compound & functional & remark & reaction energy (each species adsorbed separately) [eV] \\
\hline
the reaction Ti(HI)NI2* → TiNI2* + HI* on N/Ti-terminated TiN(100) & RPBE//rev-vdW-DF2 & this method puts whole depositions too far uphill; a bond is so stretched that an adsorbate may be little more than its pieces & -0.09 \\